First-principles data

Ti₂W₈Fe₅ in P4₂/mnm, tetragonal was studied in r2SCAN, where its largest atom-resolved magnetic moment equals 2.55 μB, its μ0M equals 0.00 T, its unsigned degree of spin polarisation at EF equals 0.00 % and its ferromagnetic stabilization energy relative to the lowest competing magnetic order equals -49 meV per magnetic atom. Within r2SCAN, a (312) slab of CuSi₂N₃ in Imm2, orthorhombic is found to have a surface energy per unit area of 2.2 J m⁻².